Simulation summary

Calculations on trigonal MgZn7S8 (P3m1) (+3% biaxial strain parallel to (0001)) with MACE-MPA-0 (machine-learned potential) yield an energy relative to the unstrained structure of 14.73 meV/atom and a ⟨σ_∥⟩ (tension positive) of 3.634 GPa. With PET-OMat-S (machine-learned potential), we obtain for Ta2W3 (Fmmm) (-1% uniaxial strain along [100]) an energy relative to the unstrained structure of 1.477 meV/atom and a uniaxial stress (+ tensile, − compressive) of -2.801 GPa. With Tersoff (force field), we obtain for 24R-silicon carbide (uniaxial strain ε = +0.75% along [0001]) an energy relative to the unstrained structure of 0.866 meV/atom and a uniaxial stress (+ tensile, − compressive) of 3.756 GPa. With SevenNet-l3i5 (machine-learned potential), we obtain for tetragonal Pd2NiGe2Si (P-4m2) (-1.2% biaxial strain parallel to (001)) an energy relative to the unstrained structure of 1.187 meV/atom and a ⟨σ_∥⟩ (tension positive) of -1.054 GPa. Calculations on LiV2O4 (Fd-3m) (+0.75% biaxial strain in the (001) plane) with CHGNet 0.3.0 (machine-learned potential) yield an energy relative to the unstrained structure of -0.343 meV/atom and a ⟨σ_∥⟩ (tension positive) of -0.065 GPa. Calculations on aluminum nitride ((0001) plane strained biaxially by +3%, remaining dimensions unchanged) with r2SCAN+D4 yield an energy relative to the unstrained structure of 30.05 meV/atom and a ⟨σ_∥⟩ (tension positive) of 14.59 GPa. Calculations on tetragonal PbTiO3 (P4mm) (-1.6% biaxial strain in the (110) plane) with PET-MAD-S 1.6 (machine-learned potential) yield an energy relative to the unstrained structure of 3.897 meV/atom and a ⟨σ_∥⟩ (tension positive) of -3.071 GPa. With PET-OMat-S (machine-learned potential), we obtain for tetragonal Sr2HfTiO6 (P4/mmm) (uniaxial strain ε = -0.5% along [100]) an energy relative to the unstrained structure of 0.241 meV/atom and a uniaxial stress (+ tensile, − compressive) of -1.202 GPa.